DFT results

Within r2SCAN+rVV10, S1 Sb2 Se2 (P63mc, no. 186) is found to have a ΔEf of -0.28 eV/atom.
Within r2SCAN+rVV10, Ag2SeO3 (P21/c) is found to have a ΔEf of -0.59 eV/atom. When it is measured, the formation enthalpy is -365.44 kJ/mol.
Within r2SCAN+rVV10, Bi3 In3 Ni7 Pb1 Th1 Zr6 (R3, no. 146) is found to have a ΔEf of -0.55 eV/atom.
Within DFT (r2SCAN), Al2 O5 Si1 (Imm2, no. 44) is found to have a ΔEf of -3.18 eV/atom. When Al2 O5 Si1 (phase not stated) is measured, the formation enthalpy is -619.5 kcal/mol, or -3.358 eV/atom (298 K).
Within r2SCAN+rVV10, Al1 In7 Sb8 (F-43m, no. 216) is found to have a ΔEf of -0.20 eV/atom.
Ag2 Ge1 Hg1 S2 Te2 (C2, no. 5) was studied in r2SCAN+rVV10, where its ΔEf equals -0.17 eV/atom.
N1 S1 Sc2 (P63/mmc, no. 194) was studied in DFT (r2SCAN), where its ΔEf equals -2.12 eV/atom.
Al2 Mg4 Te7 (C2, no. 5) was studied in DFT (r2SCAN), where its ΔEf equals -0.86 eV/atom.